First-principles data

| Formula | Symmetry | Case | Functional | Remark | Result |
|---|---|---|---|---|---|
| Ge4Se9 | Pca21 | F on Se's site, site 4a at 0.15 0.34 0.48 | HSE06 | - | emission width at 300 K (hole capture at charge -1) 0.40 eV |
| rhombohedral LaAlO3 | R-3c | F on the O site neighboring Sr on the La site (FO–SrLa) | r2SCAN | - | binding energy (positive if they attract) (F_O(+1) + Sr_La(-1) → F_O–Sr_La(0)) 0.26 eV |
| BaAl2Te4 | P4/nbm | Mg on Al's site, site 2d at 0.75 0.25 0.5 | r2SCAN+rVV10 with HSE06 band edges | further charges may be stable | unpaired electrons (charge 0) 1; unpaired electrons (charge -1) 0.00 |
| barium chromium nitride (Ba3CrN3) | P63/m | (0001)-oriented surface, outermost layer Ba3CrN3, subsurface Ba3CrN3 | r2SCAN | - | surface energy 0.59 J/m² |
| cesium silver telluride (CsAg5Te3) | P42/mnm | Sb on the Te site (SbTe), site 8i at 0.18 0.61 0 | r2SCAN+rVV10 with HSE06 band edges | - | transition level above valence band (0/-1) 0.02 eV; transition level below conduction band (0/-1) 0.50 eV |
| GeSe2 | Fdd2 | (010) surface, ending in Ge over Se, from the bulk band edges | r2SCAN+rVV10 | - | ionization potential 5.82 eV |
| rhombohedral Ba2BiSbO6 | - | (11-20)-oriented surface, outermost layer a half-occupied layer of O, subsurface O | r2SCAN | - | outer atoms move out from slab middle (O) -0.49 Å |
| MgHgCd2S4 | I-42m | (001) surface, ending in half a plane of Cd over 2 S, from the bulk band edges | HSE06 | - | ionization potential 6.25 eV |
| rubidium samarium oxide (RbSmO2) | R-3m | Sm-on-Rb antisite defect (SmRb) | r2SCAN with HSE06 band edges | further charges may be stable | emission width at 300 K (hole capture at charge +1) 0.62 eV |
| Rb2ZrF6 | P-3m1 | (0001) surface, ending in Rb over 3 F, from the bulk band edges | HSE06 | - | electron affinity 0.50 eV |
| Ca2TiSnSi2O10 | P-1 | Li on the Ca site (LiCa) | r2SCAN with HSE06 band edges | - | transition level above valence band (0/-1) 1.51 eV; transition level below conduction band (0/-1) 3.53 eV |
| strontium tin vanadium oxide (Sr2SnVO6) | P21/c | (0 0 1)-oriented surface, outermost layer Sr2O2, subsurface 2 O, from the bulk band edges | r2SCAN+U | - | ionization potential 2.66 eV |